Within TASK on r²SCAN+rVV10 geometries, a shorted capacitor of polar (Pca21) Hf0.5Zr0.5O2 (001) on Ti-ended TiN(111) and under Au(111) (8 cation planes thick, ordered alloy, rock-salt TiN and fcc Au strained to fit the film, abrupt single-domain model, polarization counted from cubic fluorite) (remark: not checked against measurements; an electrode reconstructed) is found to have a difference between the polarities in the two interfaces' mean electron barrier (polarized up minus down) of 1.12 eV.
Within PBEsol on r²SCAN+rVV10 geometries, a shorted capacitor of polar (Pca21) HfO2 (001) between W(110) electrodes (8 cation planes thick, bcc W strained to fit the film, abrupt single-domain model, polarization counted from cubic fluorite, with 1/2 O removed and 1/2 N added for each outermost cation at its top interface) (remark: not checked against measurements) is found to have a difference between the polarities in the two interfaces' mean electron barrier (polarized up minus down) of -0.47 eV and an energy difference between the polarities (polarized up minus down) of 0.09 J/m².
a shorted capacitor of polar (Pca21) HfO2 (111) between Ru(0001) electrodes (6 cation planes thick, hcp Ru strained to fit the film, abrupt single-domain model, polarization counted from cubic fluorite, with 1 O added for each outermost cation at its top interface) was studied in TASK on r²SCAN+rVV10 geometries (remark: not checked against measurements), where its difference between the polarities in the two interfaces' mean electron barrier (polarized up minus down) equals -0.08 eV.
a short-circuited RuO2(100)/Hf0.5Zr0.5O2(001)/RuO2(100) capacitor with a polar Pca2_1 film and O-terminated electrodes (8 cation planes thick, ordered alloy, rutile RuO2 strained to fit the film, abrupt single-domain model, polarization counted from cubic fluorite, with 1/2 H added for each outermost cation at its top interface) was studied in TASK on r²SCAN+rVV10 geometries (remark: not checked against measurements; an electrode reconstructed; sensitive to spin), where its difference between the polarities in the two interfaces' mean electron barrier (polarized up minus down) equals 0.39 eV.
Within RPBE on r²SCAN+rVV10 geometries, a metal-ferroelectric-metal stack of (111)-oriented Pca2_1 Hf0.5Zr0.5O2 and Ir(111) electrodes at zero bias (6 cation planes thick, ordered alloy, fcc Ir strained to fit the film, abrupt single-domain model, polarization counted from cubic fluorite, with 1 O removed for each outermost cation at its top interface) (remark: not checked against measurements) is found to have a difference between the polarities in the two interfaces' mean electron barrier (polarized up minus down) of -0.22 eV and an energy difference between the polarities (polarized up minus down) of 0.33 J/m².
an MFM capacitor at V = 0 (film: Pca21 Hf0.5Zr0.5O2 (001), both electrodes: Mo (110)) (8 cation planes thick, ordered alloy, bcc Mo strained to the oxide's in-plane lattice, abrupt single-domain model, P relative to fluorite (cubic), top Mo electrode with its interface plane replaced by Ta) was studied in PBEsol on r²SCAN+rVV10 geometries (remark: not checked against measurements), where its difference between the polarities in the two interfaces' mean electron barrier (polarized up minus down) equals -0.02 eV and its energy difference between the polarities (polarized up minus down) equals 0.31 J/m².
Within LDA on r²SCAN+rVV10 geometries, a shorted capacitor of wurtzite Al0.67Sc0.33N (0001) on Ti-ended TiN(111) and under W(110) (8 cation planes thick, ordered alloy with zigzag chains of the rarer cation, rock-salt TiN and bcc W strained to fit the film, abrupt single-domain model) (remark: not checked against measurements; the bottom electrode is strained by up to 5.6%) is found to have a difference between the polarities in the two interfaces' mean electron barrier (polarized up minus down) of -0.28 eV and an energy difference between the polarities (polarized up minus down) of -1.10 J/m².
Within PBEsol on r²SCAN+rVV10 geometries, the Pt(111)/wz-Al0.67Sc0.33N(0001)/Pt(111) heterostructure under short-circuit conditions (8 cation planes thick, ordered alloy with zigzag chains of the rarer cation, fcc Pt strained to fit the film, abrupt single-domain model, with Ru in place of the metal of the electrode's first plane at its top interface) (remark: not checked against measurements; an electrode reconstructed) is found to have a difference between the polarities in the two interfaces' mean electron barrier (polarized up minus down) of -0.09 eV and an energy difference between the polarities (polarized up minus down) of 1.36 J/m².
a short-circuited TiN(111)/Hf0.5Zr0.5O2(001)/TiN(111) capacitor with a polar Pca2_1 film and Ti-terminated electrodes (8 cation planes thick, ordered alloy, rock-salt TiN strained to fit the film, abrupt single-domain model, polarization counted from cubic fluorite, with Mo in place of the metal of the electrode's first plane at its top interface) was studied in RPBE on r²SCAN+rVV10 geometries (remark: not checked against measurements), where its difference between the polarities in the two interfaces' mean electron barrier (polarized up minus down) equals 0.54 eV and its energy difference between the polarities (polarized up minus down) equals -1.23 J/m².
Within PBEsol on r²SCAN+rVV10 geometries, a short-circuited TiN(111)/HfO2(001)/TiN(111) capacitor with a polar Pca2_1 film and Ti-terminated electrodes (8 cation planes thick, rock-salt TiN strained to fit the film, abrupt single-domain model, polarization counted from cubic fluorite, with 1 O removed for each outermost cation at its top interface) (remark: not checked against measurements; electrons in the film probably pin an interface's barrier) is found to have a difference between the polarities in the two interfaces' mean electron barrier (polarized up minus down) of -0.54 eV.
a shorted Hf0.5Zr0.5O2 FeCAP (Pca21 phase, (001) orientation) with RuAl(110) on both sides (8 cation planes thick, ordered alloy, CsCl-type RuAl strained to fit the film, abrupt single-domain model, polarization counted from cubic fluorite, with 1/2 O removed and 1/2 N added for each outermost cation at its top interface) was studied in PBEsol on r²SCAN+rVV10 geometries (remark: not checked against measurements), where its difference between the polarities in the two interfaces' mean electron barrier (polarized up minus down) equals -0.01 eV and its energy difference between the polarities (polarized up minus down) equals -0.03 J/m².
Within TASK on r²SCAN+rVV10 geometries, a shorted capacitor of polar (Pca21) ZrO2 (111) between Ru(0001) electrodes (6 cation planes thick, hcp Ru strained to fit the film, abrupt single-domain model, polarization counted from cubic fluorite, with 1/2 O added and 1/2 H added for each outermost cation at its top interface) (remark: not checked against measurements) is found to have a difference between the polarities in the two interfaces' mean electron barrier (polarized up minus down) of 0.07 eV.
a shorted capacitor of polar (Pca21) Hf0.5Zr0.5O2 (001) between O-ended IrO2(100) electrodes (8 cation planes thick, ordered alloy, rutile IrO2 strained to fit the film, abrupt single-domain model, polarization counted from cubic fluorite, with 1/2 O added and 1/2 H added for each outermost cation at its top interface) was studied in PBEsol on r²SCAN+rVV10 geometries (remark: not checked against measurements; sensitive to spin), where its difference between the polarities in the two interfaces' mean electron barrier (polarized up minus down) equals 0.89 eV.
an MFM capacitor at V = 0 (film: Pca21 ZrO2 (001), both electrodes: Mo (110)) (8 cation planes thick, bcc Mo strained to fit the film, abrupt single-domain model, polarization counted from cubic fluorite, with 1 O added for each outermost cation at its top interface) was studied in TASK on r²SCAN+rVV10 geometries (remark: not checked against measurements), where its difference between the polarities in the two interfaces' mean electron barrier (polarized up minus down) equals -0.19 eV.
Within LDA on r²SCAN+rVV10 geometries, a short-circuited TiN(111)/ZrO2(001)/TiN(111) capacitor with a polar Pca2_1 film and Ti-terminated electrodes (8 cation planes thick, rock-salt TiN strained to fit the film, abrupt single-domain model, polarization counted from cubic fluorite, with 1/2 N added for each outermost cation at its top interface) (remark: not checked against measurements; a band edge is near the Fermi level in r2SCAN+rVV10, so carriers may spill into the film; electrons in the film probably pin an interface's barrier) is found to have a difference between the polarities in the two interfaces' mean electron barrier (polarized up minus down) of 0.07 eV.
Within TASK on r²SCAN+rVV10 geometries, a shorted capacitor of wurtzite Al0.67Sc0.33N (0001) between Ru(0001) electrodes (8 cation planes thick, ordered alloy with zigzag chains of the rarer cation, hcp Ru strained to fit the film, abrupt single-domain model, with 1 N added for each outermost cation at its top interface) (remark: not checked against measurements) is found to have a difference between the polarities in the two interfaces' mean electron barrier (polarized up minus down) of -0.33 eV.